DFT results

Within DFT (r2SCAN), molybdenum atom replacing aluminum at the Σ3 [1-10](112) symmetric tilt grain boundary in NiAl of CsCl type (substitutional at an Al site 3.6 Å from the GB plane, one solute per 0.80 nm²) (remark: not checked against measurements) is found to have a segregation energy from substitutional solution in the NiAl bulk (negative when the solute is bound) of -0.04 eV.